DFT results

Hf3Zr3PdSb2 (space group P-62m, #189) was studied in SCAN (remark: doubtful: it includes the strain energy of another functional's geometry), where its formation energy equals -0.70 eV per atom.